Simulation summary

| crystal | case | method | remark | principal ⁶⁹Ga hyperfine value (smallest in size) [MHz] | principal ⁶⁹Ga hyperfine value (middle in size) [MHz] | principal ⁶⁹Ga hyperfine value (largest in size) [MHz] |
|---|---|---|---|---|---|---|
| gallium(III) nitride | Fe-on-Ga substitution paired with a Ge-on-Ga substitution, charge +1, spin 5/2, about Cs symmetry, nucleus: Ga with 4 N at 1.94 to 1.95 Å, 3.19 Å from the atom with the most spin, mean of 2 alike | HSE06 | the isotropic part lacks core polarization | 4.89 | 5.67 | 8.32 |